First-principles data

Formula  Symmetry  Case  Theory  Mean binding energy of Cu in the voids [eV]  Swelling on filling with Cu [%]  Calculated band gap once filled with Cu [eV]
LiTaTeO₆  R3  element: Cu  HSE06  -0.34  31.3  2.98
Cu₂Al₂SeS₃  C2  element: Cu  HSE06  -0.94  12.6  1.94
Ba₃Mo₂O₉  R-3c  element: Cu  HSE06  -1.44  26.1  1.82